Computed values

1. Sr2NH2(NH2) in No. 44: r²SCAN heat of formation -0.65 eV per atom
2. NbIn4S2 in No. 156: r²SCAN crystallographic density Dx 6.25 g cm⁻³, atomisation energy per atom 3.72 eV per atom, density of states at the Fermi energy 0.445 per eV per atom
3. CsCuCdSe2 in I-4m2: r²SCAN V/N 27.4 Å³ per atom
4. OsZn in R-3m: r²SCAN V/N 14.0 Å³ per atom